scalar-relativistic LDA predicts that an isolated system of one neutral carbon atom and one neutral cobalt atom (ΔE = E_pair − ΣE_atom, lowest electronic state identified) (remark: not checked against measurements) has a pair interaction energy at an interatomic distance of 0.35 Å of 913.6 eV, a pair interaction energy at an interatomic distance of 0.4 Å of 652.1 eV, a pair interaction energy at an interatomic distance of 0.45 Å of 471.3 eV, a pair interaction energy at an interatomic distance of 0.5 Å of 340.2 eV, a pair interaction energy at an interatomic distance of 0.6 Å of 174.1 eV and a pair interaction energy at an interatomic distance of 0.7 Å of 88.20 eV.